Crystal	Case	Theory	Remark	C_Q (e²qQ/h) of ¹⁷O [MHz]
amorphous InGaZnO₄ with a low mass density of 4.75 g cm⁻³	O atom (bonded to 2 Ga and 1 Zn at 1.80 to 1.95 Å), defect-free, quenched sample 3	LAK on r2SCAN geometries	such values missed their lab check; a learned potential made the glass	5.30